Calculations on the (110) surface of Pb2SSe (space group I41/amd) (8.5 Å film) with PBEsol yield an E$_{vac}$ − E$_{VBM}$ of 4.67 eV.
Calculations on a free-standing 2D crystal of RuSe$_{2}$ (space group C2/m) (3-layer slab) with rMS-RPBEl yield an E$_{vac}$ − E$_{VBM}$ of 4.84 eV.
With HSE06, we obtain for the (11-20) surface of Cd3ZnS3Te (space group P3m1) (10.3 Å film) an E$_{vac}$ − E$_{VBM}$ of 5.82 eV.
With PBEsol, we obtain for the (101) surface of Ca3Al2O6 (space group I4/mmm) (7.2 Å film) an E$_{vac}$ − E$_{VBM}$ of 5.12 eV.
Calculations on a (010) slab of Fe$_{2}$O$_{7}$P$_{2}$ (thickness ≈ 12 Å, Cr substituted for the outermost Fe) with HISS yield an E$_{vac}$ − E$_{VBM}$ of 6.31 eV.
With r2SCAN, we obtain for the (001) surface of Pb4CdS5 (space group I4/m) (8.8 Å film) an E$_{vac}$ − E$_{VBM}$ of 4.80 eV.
Calculations on the (11-20) surface of SnGe8C (space group R3m) (7.9 Å film) with r2SCAN yield an E$_{vac}$ − E$_{VBM}$ of 4.64 eV.
With HSEsol, we obtain for a neutral vacant calcium site in a sheet of Br$_{6}$Ca$_{2}$Pb (supercell size: 27 atoms) an E$_{vac}$ − E$_{VBM}$ of 7.75 eV.
Calculations on the (11-20) CGeSi$_{6}$ surface (space group R3m) (thickness t = 3.7 Å) with BLYP yield an E$_{vac}$ − E$_{VBM}$ of 4.48 eV.
With PBEsol, we obtain for a free-standing 2D crystal of MoO$_{4}$Zn an E$_{vac}$ − E$_{VBM}$ of 7.62 eV.
Calculations on the (11-20) ordered CaZnSi$_{0.5}$Ge$_{0.5}$ surface (space group P-6m2) (thickness t = 4.2 Å) with MGGAC yield an E$_{vac}$ − E$_{VBM}$ of 3.46 eV.
With LDA, we obtain for the (11-20) C$_{2}$CsPtRb surface (space group P3m1) (thickness t = 5.5 Å) an E$_{vac}$ − E$_{VBM}$ of 1.57 eV.